KBCl₄ (potassium tetrachloroborate) (space group Pmn2₁); DFT-PBE; mass per unit volume 1.77 g cm⁻³; energy above the lowest-energy combination of other phases -27 meV/atom; energy of cohesion 3.51 eV per atom
CsCuS (space group Cmcm); DFT-PBE; mass per unit volume 3.25 g cm⁻³; energy above the lowest-energy combination of other phases 9 meV/atom; energy of cohesion 3.20 eV per atom
Ti5Sn2S12 (space group C2/m); DFT-r2SCAN; mass per unit volume 3.27 g cm⁻³; energy above the lowest-energy combination of other phases 23 meV/atom; energy of cohesion 4.70 eV per atom
La₂ThI₂Br₅ (space group I4/mmm); r2SCAN+U; mass per unit volume 5.92 g cm⁻³; total DOS at the Fermi energy 0.482 per eV per atom
Rb₂Pt₇ (space group P3̄m1); DFT-r2SCAN; mass per unit volume 14.43 g cm⁻³; energy of cohesion 4.40 eV per atom; total DOS at the Fermi energy 1.05 per eV per atom
NaIrPdZn3 (space group P-6m2); DFT-r2SCAN; mass per unit volume 8.48 g cm⁻³; energy above the lowest-energy combination of other phases 101 meV/atom; energy of cohesion 3.03 eV per atom; total DOS at the Fermi energy 0.27 per eV per atom
KSnSb (space group P63mc); DFT-PBE; mass per unit volume 4.09 g cm⁻³; energy above the lowest-energy combination of other phases -39 meV/atom; energy of cohesion 2.59 eV per atom
VCo₃ (space group Pm3̄m); DFT-r2SCAN; mass per unit volume 8.73 g cm⁻³; energy above the lowest-energy combination of other phases 42 meV/atom; energy of cohesion 4.75 eV per atom; total DOS at the Fermi energy 0.66 per eV per atom
Li3NiFe2F12 (space group I41md); r2SCAN+U; mass per unit volume 3.66 g cm⁻³
K₂NiVCl₆ (space group P2₁/c); DFT-r2SCAN; mass per unit volume 2.92 g cm⁻³; energy above the lowest-energy combination of other phases 35 meV/atom; energy of cohesion 3.59 eV per atom
Rb₃NaO (space group Pm3̄m); DFT-r2SCAN; mass per unit volume 2.46 g cm⁻³; energy above the lowest-energy combination of other phases 207 meV/atom; energy of cohesion 1.77 eV per atom
Ag₂Mn₃F₁₂ (space group C2); DFT-PBE; mass per unit volume 4.09 g cm⁻³; energy above the lowest-energy combination of other phases 46 meV/atom; energy of cohesion 3.85 eV per atom; total DOS at the Fermi energy 0.02 per eV per atom
TlOsCl6 (space group F-43m); DFT-r2SCAN; mass per unit volume 4.28 g cm⁻³; energy above the lowest-energy combination of other phases -56 meV/atom; energy of cohesion 3.07 eV per atom
Ba3Si4B4O17 (space group P-1); DFT-r2SCAN; mass per unit volume 4.05 g cm⁻³; energy above the lowest-energy combination of other phases 43 meV/atom; energy of cohesion 6.49 eV per atom
defect chalcopyrite zinc indium telluride; r2SCAN+rVV10; mass per unit volume 5.72 g cm⁻³; energy above the lowest-energy combination of other phases -17 meV/atom; energy of cohesion 2.90 eV per atom; vs measured: density = 5.83 g/cm³ (defect chalcopyrite)
Cs₃KO (space group P6₃/mmc); DFT-r2SCAN; mass per unit volume 2.22 g cm⁻³; energy above the lowest-energy combination of other phases 20 meV/atom; energy of cohesion 1.84 eV per atom; total DOS at the Fermi energy 0.13 per eV per atom
CoCr3O6 (space group R-3); r2SCAN+U; mass per unit volume 5.48 g cm⁻³; energy above the lowest-energy combination of other phases 47 meV/atom
TiVO₄ (space group I4₁md); r2SCAN+U; mass per unit volume 4.45 g cm⁻³; energy above the lowest-energy combination of other phases 17 meV/atom
NaTaTeO₆ (space group P2₁); DFT-r2SCAN; mass per unit volume 6.48 g cm⁻³; energy above the lowest-energy combination of other phases -13 meV/atom; energy of cohesion 5.21 eV per atom
Mn₄SnTe₅ (space group C222₁); r2SCAN+rVV10; mass per unit volume 6.25 g cm⁻³; energy of cohesion 3.42 eV per atom
Rb₄Au₅ (space group R3̄m); DFT-PBEsol; mass per unit volume 7.74 g cm⁻³; total DOS at the Fermi energy 0.34 per eV per atom
NiZnGe (space group I4/mmm); DFT-r2SCAN; mass per unit volume 7.43 g cm⁻³; energy above the lowest-energy combination of other phases 31 meV/atom; energy of cohesion 3.51 eV per atom; total DOS at the Fermi energy 0.38 per eV per atom
La₂Co₇O₂S₈ (space group P4̄m2); DFT-r2SCAN; mass per unit volume 4.66 g cm⁻³; energy above the lowest-energy combination of other phases 45 meV/atom; energy of cohesion 4.94 eV per atom
PbF₄ (lead tetrafluoride) (space group I4₁/a); DFT-PBE; mass per unit volume 4.97 g cm⁻³; energy above the lowest-energy combination of other phases -137 meV/atom; energy of cohesion 3.34 eV per atom; vs measured: PbF4 (I4/mmm): density = 6.7 g/cm³, cohesive energy = 3.02 eV per atom (heats of formation)